Computed values

Experimentally, BiF3 (phase not stated) has a refractive index of 1.74 (at 589 nm). Within HSE06+BSE, BiF3 (P6_3/mmc) is found to have a binding energy E_bind of the lowest momentum-direct exciton of 0.787 eV, an energy of the first bright exciton of 6.010 eV, an onset of the high-absorption region (α ≥ 10/μm) of 5.779 eV, a reflectivity at 589 nm of 12.39 % and a n at 589 nm of 2.086.
Mg3Cd2ZnSe6 (P-4m2) was studied in GLLB-SC, where its average electron effective mass equals 0.18 m_0.
Within PET-MAD-S 1.6 (machine-learned potential), Na2SnF6 (P-31m) is found to have a B0 of 49 GPa.
Within rev-vdW-DF2, W2VSnSe8 (P3m1) is found to have a calculated density of 7.380 g/cc, an average nearest-neighbor distance of 2.583 Å, a cell parameter a of 3.491 Å, a c-axis lattice parameter of 24.92 Å and an average Se-site bond length (3 nearest neighbors) of 2.583 Å.
HfZr3Pb2As2 (P-3m1) (P-3m1 atomic arrangement with 17% mixed pairs) was studied in hybrid DFT (HSE06) (remark: doubtful: it includes the strain energy of another functional's geometry), where its total-energy difference E − E(ordered P3m1) equals 0.217 meV atom⁻¹.
KNa2YCl6 (R3) (biaxial ε∥ = -1.5%, (0001) plane) was studied in DFT (PBEsol), where its ΔE vs. the undeformed cell equals 1.762 meV atom⁻¹ and its half-trace of the in-plane stress tensor (compression negative) equals -0.478 GPa.
In6PBi2Sb3 (Cm) was studied in DFT (r2SCAN), where its cell parameter a equals 23.95 Å, its cell length b equals 4.608 Å, its c-axis lattice parameter equals 7.965 Å, its calculated density equals 6.020 g/cc, its average nearest-neighbor distance equals 2.761 Å and its conventional unit cell angle β equals 109.3 °.
MoMnCu6 (P-6m2) was studied in r²SCAN+rVV10 (remark: not the ground state; doubtful: it includes the strain energy of another functional's geometry), where its heat of formation equals 0.19 eV/atom.